DFT results

Q: What does r²SCAN give for the cesium vanadium oxide Cs2V4O9 [I-42d]?
A: The heat of formation is -2.61 eV atom⁻¹.

Task: estimate the r²SCAN result for dihafnium nitride (Hf2N) [P42/mnm].
Answer: heat of formation -1.35 eV atom⁻¹

Q: What does r2SCAN+rVV10 give for cotunnite-type calcium hydride [Pnma]?
A: The heat of formation is -0.70 eV atom⁻¹.
When it is measured, the formation enthalpy is -181.5 kJ/mol (single crystal, 298 K).

Task: estimate the HSE06 result for Sr2LuRuO6 double perovskite.
Answer: heat of formation -2.54 eV atom⁻¹

Task: estimate the r²SCAN result for the barium bismuth oxide Ba4Bi2O9 [P-1].
Answer: heat of formation -2.15 eV atom⁻¹

Q: What does r2SCAN+U give for the lanthanum molybdenum oxide La4Mo2O11 [P42/n]?
A: The heat of formation is -3.17 eV atom⁻¹.

Task: estimate the HSE06 result for the bismuth magnesium oxide Bi2Mg4O9 [P-3c1].
Answer: heat of formation -1.85 eV atom⁻¹

Q: What does OFR2 give for ordered Fe3Ge0.5Si0.5 [P4/mmm]?
A: The heat of formation is -0.18 eV atom⁻¹.